Computed values

formula  case  theory  remark  abs. face-to-face vacuum-level offset [eV]
a free-standing (-111) film of 5 cation layers cut from monoclinic (P21/c) ZrO2  with 4 H2O taken up on each face per 44 Å² cell  r²SCAN on r²SCAN+rVV10 geometries  not checked against measurements; some molecules are loosely bound and turn easily; sensitive to the arrangement of H  0.00
freestanding (111)-oriented nonpolar Pbcn HfO2 thin film with a thickness of 5 cation layers  reference cell for hkl: 4.9 × 5.7 × 5.2 Å, adsorbate loading per face: 2 H2O per 48 Å²  r²SCAN on r²SCAN+rVV10 geometries  not checked against measurements; sensitive to the arrangement of H  0.00
freestanding Hf0.5Zr0.5O2 membrane with (100) faces and 6 cation layers, derived from the monoclinic P21/c polymorph  alternating Hf and Zr planes, 1 HF adsorbed per 27 Å² cell on each surface  LDA on r²SCAN+rVV10 geometries  not checked against measurements; sensitive to the arrangement of H  0.00
isolated slab of 10 cation layers cleaved from bulk rutile TiO2 (P42/mnm) along the (001) plane  2×2 supercell, 2 H2O adsorbed on each surface per 84 Å² cell  LDA on r²SCAN+rVV10 geometries  not checked against measurements; sensitive to the arrangement of H  0.00